Calculated properties

According to r2SCAN+rVV10, a shorted capacitor of tetragonal (P4mm) PbTiO3 (001) between VO2-ended SrVO3(001) electrodes (17 cation planes thick, ending in PbO, cubic perovskite SrVO3 strained to fit the film, abrupt single-domain model) (remark: not checked against measurements; carriers spilled into the film in r2SCAN+rVV10, so barriers and fields reflect a pinned band edge, not the interface) has an out-of-plane electric field in the film (negative when opposite to the polarization) of -3.5 MV/cm.
According to HSE06 ΔSCF on r2SCAN geometries, a Te substitutional next to an Al substitutional (Te_{Si}–Al_{Si}) in diamond cubic Si (charge +1, atom: Te with 3 Si at 2.60 Å and 1 Al at 2.69 Å, part of the defect) (remark: such values missed their lab check, which had only other elements; one k-point can split like atoms by about 0.3 eV) has a Te 3d XPS chemical shift vs. Te on the Si site (q = +2) of -0.57 eV.
According to transition-state theory on HSE06-D3(BJ)//r2SCAN+rVV10, trimethoxy(phenyl)silane adsorbed on amorphous Al2O3 with 7.2 OH per nm² (2.22 nm² cell) (remark: not checked against measurements; one patch of a glass that a learned potential made; the slab has a lower form) has an Arrhenius activation energy of molecular desorption at 250 °C of 1.58 eV, a lg(k_des/s⁻¹), molecular desorption, T = 150 °C of 2.1, a lg(k_des/s⁻¹), molecular desorption, T = 250 °C of 5.7, a lg(k_des/s⁻¹), molecular desorption, T = 350 °C of 8.1 and a lg(k_des/s⁻¹), molecular desorption, T = 450 °C of 9.9.
According to LAK on r2SCAN geometries, an In atom (neighbours O at 2.08, 2.15, 2.19, 2.24 and 2.30 Å; nearest metal Zn at 3.08 Å; 2.65 Å from the defect) at interstitial H (charge +1; as a hydroxyl; nearest metals Zn at 2.4 Å, In at 2.6 Å, In at 2.7 Å, Zn at 2.9 Å and Zn at 3.0 Å) in a-InGaZnO4 (cooling rate 3 K/ps) (remark: such values missed their lab check, which had only other elements; a learned potential made the glass) has a quadrupole coupling constant C_Q of ¹¹⁵In of 197 MHz and an asymmetry parameter η of the electric field gradient tensor of 0.83.
According to transition-state theory on optB88-vdW//r2SCAN+rVV10 (no better than guessing on published processes), the initial uptake of MoCl5 after the inhibitor 3-hexyne (100 Pa; a layer with a one-molecule gap in each cell wherever it stays) on bare Cu(111) vs. a-SiO2 (4.1 OH/nm²) (precursor pressure at the surface 10 Pa) (remark: r2SCAN+rVV10 missed its lab check on sticking probabilities; first steps on ideal surfaces, not a film's selectivity; one patch of a glass that a learned potential made; the slab has a lower form; this approach missed its lab check on selectivity; uptake on Cu(111) may be too high; uptake on SiO2 may be too low) has a log10(R_Cu(111)/R_SiO2) for uptake at 250 °C of 0.0, a log10(R_Cu(111)/R_SiO2) for uptake at 400 °C of 0.4 and a log10(R_Cu(111)/R_SiO2) for uptake at 550 °C of 0.3.
At the scalar-relativistic r2SCAN level, a neutral Kr atom interacting with a neutral Cs atom in vacuum (pair potential normalized to the Coulomb repulsion of the bare nuclei, lowest electronic state obtained) (remark: not checked against measurements) shows a ratio of the interatomic potential to the unscreened nuclear Coulomb repulsion at 2.2 Å of 0.000475, a ratio of the interatomic potential to the unscreened nuclear Coulomb repulsion at 2.4 Å of 0.000279, a ratio of the interatomic potential to the unscreened nuclear Coulomb repulsion at 2.6 Å of 0.000160, a ratio of the interatomic potential to the unscreened nuclear Coulomb repulsion at 2.8 Å of 8.99e-05, a ratio of the interatomic potential to the unscreened nuclear Coulomb repulsion at 3 Å of 4.94e-05 and a ratio of the interatomic potential to the unscreened nuclear Coulomb repulsion at 3.25 Å of 2.3e-05.
At the RPBE//rev-vdW-DF2 level, atomic boron adsorbed as a layer on Co(0001) (0.85 nm² surface supercell) (remark: not checked against measurements) shows an average formation energy per adsorbed species at 1.2 per square nanometre, relative to BH3 and H2 in the gas phase of -0.04 eV.
According to ωB97M-V/C-PCM//B3LYP-D4, the aqueous Ga(OH)2(H2O)-PH2 + OH⁻ reaction (Ga–P cleavage, GaP cluster model) (6 extra explicit H2O, [etchant] = 1 M, hydrolysis pathway) (remark: this method missed its lab check; in ωB97M-V/SMD it lies below a neighboring minimum, so is no barrier from that side; includes the metal's uptake of water; the metal may hold too few waters) has a free energy of the hydrogen-transfer transition state TS2 with respect to the isolated reactants at 25 °C of 5.2 kJ mol⁻¹.
At the r²SCAN level, an interstitial N atom (N_{i}) in tetragonal Al3Ru2 (I4/mmm, tetragonal) (most favorable position, N surrounded by 2 Al and 4 Ru atoms, supplied by NH3 decomposition with H2 evolution) (remark: not checked against measurements) shows a dissolution energy neglecting zero-point vibrations of 1.38 eV and a ZPE-corrected solution energy of 0.97 eV.
At the ωB97M-V//ωB97X-D3(BJ) level, the gas-phase dissociative electron attachment e⁻ + BCl2(NHtBu) → BCl2⁻ + NHtBu (remark: not checked against measurements) shows an Eth (thermochemical, 0 K) of 4.22 eV.
According to r2SCAN+rVV10, an unsaturated Si bond with three Si back-bonds near the SiO2/Si0.75Ge0.25(001) interface, Si0.75Ge0.25 being strained to Si (0.8 Å into the Si0.75Ge0.25 from interface 2, total charge 0, reaction: Si• + H2 → Si-H + H) (remark: one path at one site in one model; the released atom ends up bonded, not free; an end point may not be fully relaxed; the same calculation in HSE06 missed its lab check) has a forward reaction barrier of 1.07 eV.
At the r2SCAN + Landauer transport level, the Ti-doped Σ3 (111)[1-10] coherent twin grain boundary of fcc Ir (taking the place of iridium atoms, 3.12 solute atoms per square nanometre) (remark: this method missed its lab check on pure metals' clean boundaries; may not be converged) shows a change in specific resistance relative to the clean grain boundary of 0.247 fΩ m², a RA of 0.345 fΩ m², an average reflection probability R of 39.4 % and an areal Landauer conductance of 1.142 ×10¹⁵ S/m².
At the rev-vdW-DF2//r2SCAN+rVV10 level, the reaction Hf* + 4 F* + 2 CH3OH(g) → Hf vacancy + HfF2(OCH3)2(g) + 2 HF(g) at a top Hf atom (originally bonded to 6 F) on HfF4 in amorphous form (surface unit cell of 1.39 nm²) (remark: r2SCAN+rVV10 missed its lab check on which materials etch; one site of one small amorphous model) shows a ΔE_overall per atom removed of 2.98 eV.
At the PBEsol + Boltzmann transport with a constant relaxation time level, ZrTi2Ni9 (R-3m) (r2SCAN structure) (remark: the same calculation in r2SCAN missed its lab check on Hall coefficients for a constant mean free path; the mean Hall coefficient's sign depends on the scattering that is assumed; so anisotropic that a polycrystal's value can lie far from the mean) shows a normal Hall coefficient at 295 K (low field along a, negative for n-type conduction) of -0.141 ×10⁻¹⁰ m³/C, an initial slope dρ_H/dB of the ordinary Hall resistivity at 295 K for B ∥ c (negative if electron-like) of 45.9 ×10⁻¹⁰ m³/C and a direction-averaged ordinary low-field Hall coefficient RH at 295 K (negative for electrons) of 15.2 ×10⁻¹⁰ m³/C.
At the RPBE//rev-vdW-DF2 level, CuCl* + H* → Cu* + HCl* on Cu(111) (remark: this method puts whole depositions too far uphill) shows a ΔE_rxn (species adsorbed separately) of 0.89 eV.
At the CCSD(T)//ωB97X-D3(BJ) level, the gas-phase dissociative ionization e⁻ + BuPO3H2 → CH3CHCH2CH2P(O)(OH)2⁺ (rearranged) + H + 2 e⁻ (parent molecule: butylphosphonic acid) (remark: not checked against measurements) shows an Eth (thermochemical, 0 K) of 9.82 eV.